Calculated properties

Compound & Space group & Case & Theory & Remark & Result \\
\hline
cubic molybdenum & Im-3m & Ir diffusing by the vacancy mechanism, replacing molybdenum, with a molybdenum-site vacancy as its partner & DFT (r2SCAN) & - & Bader charge of Ir (at the transition state) -1.44 e; magnetic moment of Ir (at the transition state) 0 μB; relaxation volume (at the transition state) -7.6 Å³; shortest Ir-Mo distance (at the transition state) 2.66 Å \\
Re & P63/mmc & Ir migration by the vacancy mechanism, on Re's site, paired with a vacancy of Re & DFT (r2SCAN) & - & Bader charge of Ir (at the transition state) -0.66 e; magnetic moment of Ir (at the transition state) 0 μB; relaxation volume (at the transition state) -2.7 Å³; shortest Ir-Re distance (at the transition state) 2.55 Å \\
hexagonal molybdenum monocarbide & P-6m2 & Ir_C defect & DFT (r2SCAN) & - & Bader charge of Ir -0.70 e; magnetic moment of Ir 0 μB; relaxation volume 15.7 Å³; shortest Ir-Mo distance 2.31 Å; shortest Ir-C distance 2.33 Å \\
an extra Ir atom in amorphous SiO2 of ordinary density, built by bond switching & - & charge 0, mean over cells' lowest sites & DFT (r2SCAN) & the glass is a bond-switching model & Bader charge of Ir -0.16 e; net spin moment 1 μB \\
single interstitial Ir atom in a-GeSe2 & - & charge state q = +1, lowest-energy site per supercell, averaged over supercells & DFT (r2SCAN) & a learned potential made the glass; the guest binds to a flaw of the glass in some cells & Bader charge of Ir -0.08 e; net spin moment 0.0 μB \\
RuAl & Pm-3m & Ir migration by the vacancy mechanism, on Al's site, paired with a vacancy of Al & DFT (r2SCAN) & - & Bader charge of Ir (at the transition state) -0.47 e; magnetic moment of Ir (at the transition state) 0.87 μB; relaxation volume (at the transition state) 3.8 Å³; shortest Ir-Ru distance (at the transition state) 2.54 Å; shortest Ir-Al distance (at the transition state) 2.97 Å \\
trigonal tantalum hemicarbide & P-3m1 & Ir interstitial migration & DFT (r2SCAN) & - & Bader charge of Ir (at the transition state) -2.00 e; magnetic moment of Ir (at the transition state) 0 μB; relaxation volume (at the transition state) 23.8 Å³; shortest Ir-Ta distance (at the transition state) 2.32 Å \\